DFT results

Q: What does r²SCAN+U give for PbNiPdO₄ in Imma, No. 74?
A: The electron mass (in the ab plane) is 1.0 m_e and the electron mass (along c) is 0.59 m_e.

Q: What does r²SCAN+rVV10 give for Tl2MnZr2S6 in C2/m?
A: The electron mass (along a) is 0.53 m_e, the electron mass (along b) is 1.8 m_e and the electron mass (normal to the ab plane) is 2.3 m_e.

Q: What does r2SCAN give for Cs4Pb3F10 in I4/mmm?
A: The electron mass (in the ab plane) is 0.47 m_e and the electron mass (along c) is 2.2 m_e.

Q: What does r²SCAN+rVV10 give for Fr3PaSe4 in Cmmm?
A: The electron mass (along c) is 2.6 m_e and the electron mass (along a) is 14 m_e.

Q: What does r²SCAN+rVV10 give for strontium hydride iodide in P4/nmm, No. 129?
A: The electron mass (in the ab plane) is 0.51 m_e and the electron mass (along c) is 0.36 m_e.

Task: estimate the r²SCAN+rVV10 result for CaMg₂Sb₂ in P3̄m1, No. 164.
Answer: electron mass (in the ab plane) 0.24 m_e and electron mass (along c) 1.3 m_e

Q: What does r²SCAN+U give for Fe₁₁Ti₅O₂₄ in P1, No. 1?
A: The electron mass (at 5° from [01−1]) is 18 m_e and the electron mass (at 20° from the normal to the bc plane) is 40 m_e.

Q: What does r²SCAN+U give for Ca2MnAsO6 in P21/m?
A: The electron mass (along b) is 0.72 m_e, the electron mass (at 6° from [101]) is 1.3 m_e and the electron mass (at 7° from [10−1]) is 2.4 m_e.

Task: estimate the r²SCAN+rVV10 result for BaPbCl₄ in P4/mmm, No. 123.
Answer: electron mass (in the ab plane) 0.36 m_e and electron mass (along c) 0.99 m_e

Task: estimate the r2SCAN result for CoAuS₂ in P6₃/mmc, No. 194.
Answer: electron mass (in the ab plane) 0.72 m_e and electron mass (along c) 0.40 m_e

Task: estimate the r²SCAN+rVV10 result for Rb₅NdO₄ in Pmmn, No. 59.
Answer: electron mass (along a) 0.45 m_e, electron mass (along b) 0.46 m_e and electron mass (along c) 0.49 m_e

Task: estimate the r2SCAN result for BaNpVO6 in P312.
Answer: electron mass (in the ab plane) 4.1 m_e and electron mass (along c) 15 m_e